Simulation summary

CuPtS₂ [P4₂/m] | r2SCAN+rVV10 (remark: the magnetic order is undecided) | highest magnetic moment on any atom: 0.20 μB | spontaneous magnetization: 0.00 T | absolute value of the spin polarization at E_F: 0.00 % | E(lowest non-FM order) − E(FM): -1 meV per magnetic atom
FeScRuO5 [P21/c] | r2SCAN+U | highest magnetic moment on any atom: 3.82 μB | spontaneous magnetization: 0.00 T | E(lowest non-FM order) − E(FM): -141 meV per magnetic atom
Sr₈V₆O₁₉ [C2] | r2SCAN+U | highest magnetic moment on any atom: 1.39 μB | spontaneous magnetization: 0.00 T | E(lowest non-FM order) − E(FM): -13 meV per magnetic atom
Ag₃NiNbO₅ [P1] | r2SCAN+U | highest magnetic moment on any atom: 1.69 μB | spontaneous magnetization: 0.00 T | E(lowest non-FM order) − E(FM): -2 meV per magnetic atom
Mg₁₄ZnFeO₁₆ [Pmmm] | r2SCAN+U | highest magnetic moment on any atom: 3.43 μB | spontaneous magnetization: 0.00 T | E(lowest non-FM order) − E(FM): -36 meV per magnetic atom
LuCo₃Cr₄O₁₂ [Im-3] | DFT (r2SCAN) | highest magnetic moment on any atom: 2.23 μB | spontaneous magnetization: 0.00 T | E(lowest non-FM order) − E(FM): -39 meV per magnetic atom
Ti₂Cr₂AlC₃ [P6₃/mmc] | DFT (PBEsol) | highest magnetic moment on any atom: 0.57 μB | spontaneous magnetization: 0.00 T | absolute value of the spin polarization at E_F: 0.00 % | E(lowest non-FM order) − E(FM): -11 meV per magnetic atom
AuCrGeTe₅ [Pm] | r2SCAN+rVV10 | highest magnetic moment on any atom: 3.11 μB | spontaneous magnetization: 0.00 T | absolute value of the spin polarization at E_F: 0.00 % | E(lowest non-FM order) − E(FM): -41.1 meV per magnetic atom